{"formula": "C16H18O2", "sg": "C2/c, monoclinic", "xc": "r²SCAN+rVV10", "formation energy from the elements [eV atom⁻¹]": -0.1}
{"formula": "In2MgPbBr6", "sg": "R3, rhombohedral", "xc": "r²SCAN+rVV10", "formation energy from the elements [eV atom⁻¹]": -1.1}
{"formula": "HgPbCaCl6", "sg": "P-31c, trigonal", "xc": "r²SCAN+rVV10", "formation energy from the elements [eV atom⁻¹]": -1.7}
{"formula": "Ga5Pd2Mg", "sg": "Immm, orthorhombic", "xc": "r²SCAN", "formation energy from the elements [eV atom⁻¹]": -0.3}
{"formula": "Ga4IrNi3La2", "sg": "P-4m2, tetragonal", "xc": "r²SCAN", "formation energy from the elements [eV atom⁻¹]": -0.6}
{"formula": "PdCu14Zn", "sg": "Amm2", "xc": "r²SCAN", "formation energy from the elements [eV atom⁻¹]": 0.0}
{"formula": "Rh2TeSeBr2", "sg": "Cm, monoclinic", "xc": "r²SCAN+rVV10", "formation energy from the elements [eV atom⁻¹]": -0.5}
{"formula": "Mg3Na2F8", "sg": "C2/m, monoclinic", "xc": "r²SCAN", "formation energy from the elements [eV atom⁻¹]": -3.5}
{"formula": "La7PCl12", "sg": "R-3, rhombohedral", "xc": "r²SCAN+rVV10", "formation energy from the elements [eV atom⁻¹]": -2.5}
{"formula": "VTl4Cl6", "sg": "P4/mnc, tetragonal", "xc": "r²SCAN+U+rVV10", "formation energy from the elements [eV atom⁻¹]": -1.3}
{"formula": "In2Rb4S5", "sg": "P-1, triclinic", "xc": "r²SCAN+rVV10", "formation energy from the elements [eV atom⁻¹]": -1.2}
{"formula": "PuCs2I4Cl2", "sg": "C2/m, monoclinic", "xc": "r²SCAN+rVV10", "formation energy from the elements [eV atom⁻¹]": -1.8}
{"formula": "Mn3Cr2Ge3O12", "sg": "Ia-3d", "xc": "r²SCAN+U", "formation energy from the elements [eV atom⁻¹]": -2.1}
{"formula": "Sc3Pd12Al", "sg": "P4/mmm", "xc": "r²SCAN", "formation energy from the elements [eV atom⁻¹]": -0.8}
{"formula": "CuNi2Sc", "sg": "I4/mmm, tetragonal", "xc": "r²SCAN", "formation energy from the elements [eV atom⁻¹]": -0.3}
{"formula": "PtPd3Ni3", "sg": "R-3, rhombohedral", "xc": "r²SCAN", "formation energy from the elements [eV atom⁻¹]": 0.0}
{"formula": "Mn3Ni12Ge", "sg": "P4/mmm", "xc": "r²SCAN", "formation energy from the elements [eV atom⁻¹]": -0.2}
{"formula": "BaLaAgTe3", "sg": "Cmcm", "xc": "r²SCAN+rVV10", "formation energy from the elements [eV atom⁻¹]": -1.6}
{"formula": "SnW(PO4)2", "sg": "C2/m", "xc": "r²SCAN+U", "formation energy from the elements [eV atom⁻¹]": -2.2}
{"formula": "BaLaMg2", "sg": "P4/mmm", "xc": "r²SCAN", "formation energy from the elements [eV atom⁻¹]": -0.1}
{"formula": "GaV2N", "sg": "R-3m, rhombohedral", "xc": "r²SCAN", "formation energy from the elements [eV atom⁻¹]": -0.8}
{"formula": "Cr12Ga2Cu3Se24", "sg": "I-4m2, tetragonal", "xc": "r²SCAN", "formation energy from the elements [eV atom⁻¹]": -0.8}
{"formula": "HfHg2K2I6", "sg": "C2/m, monoclinic", "xc": "r²SCAN+rVV10", "formation energy from the elements [eV atom⁻¹]": -1.0}
{"formula": "FeSb2O4", "sg": "P42/m, tetragonal", "xc": "r²SCAN+U", "formation energy from the elements [eV atom⁻¹]": -1.4}